bare α-quartz SiO2(0001), closed by siloxane bridges, one impact of a neutral 25 eV H atom, incident along the normal, aimed at a point 0.1 Å from the highest Si atom, on a line that passes 1.57 Å from O at the top and 1.51 Å from O 0.1 Å below the top, slab at 0 K, depths below the host's highest atom, negative above it by r²SCAN molecular dynamics (remark: the pseudopotentials make the closest collision's repulsion too low; one trajectory, not a mean) → projectile's kinetic energy 5.8 fs into the simulation 20.57 eV, projectile's kinetic energy 6.8 fs into the simulation 21.85 eV, projectile's kinetic energy 7.7 fs into the simulation 22.19 eV, projectile's kinetic energy 8.7 fs into the simulation 22.25 eV
amorphous HfO₂ with 6.7 F atoms/nm², surface Hf atom (bonded to 7 O, and to F of the adsorbate; 4.5 Å below the adsorbate-free surface's top heavy atom) beside reacted ClF3 (split into ClF2 (on Hf) and F (on Hf)), coverage 0.84 × 10¹⁴ cm⁻² by r²SCAN ΔSCF on r²SCAN+rVV10 geometries (remark: its lab check passed, but had no case like this; one small patch, and a learned potential made the glass; the surface is metastable, as it has a lower form; its calibration, in a metal, may not carry over; other products may be lower; less sure for a transition metal in a compound) → Hf 4f7/2 binding energy (referenced to the vacuum level of the adsorbate-free surface, calibrated to one measured line) 22.03 eV